Calculated properties

Si0.6Al0.4O1.8 gate dielectric on Ge | r2SCAN with hybrid band edges (remark: a learned potential made the glass; this method failed its lab check) | conduction band offset (Si0.6Al0.4O1.8 relative to Ge) 4.495 eV | valence band offset (barrier for holes) 3.595 eV
Ti2AlN(0001) grown on HfRu(111) | r2SCAN+rVV10 | W_sep 4.85 J/m^2 | minimum atom–atom distance between film and substrate 2.34 Å | V_CPD 0.69 eV